Computed values

Compound & System & Theory & Remark & Δr_S, mean in-plane displacement of the nearest S atoms away from the guest [Å] & max. atomic displacement (sheet) [Å] & Sheet deformation energy [eV] & Total magnetization [Bohr magnetons] & max. antiparallel local moment (PAW sphere, absolute value) [Bohr magnetons] & Largest on-site moment in the PAW sphere, magnitude [Bohr magnetons] \\
\hline
one Ne atom on free-standing monolayer 1H-MoS2 with a vacancy of one Mo and three of its S neighbours (cut from the upper face) & at the transition state for passing through & r2SCAN+rVV10 & the defect has reconstructed, with an atom moved to another site & 0.44 & 1.14 & 1.66 & 0.00 & 0.58 & 0.58 \\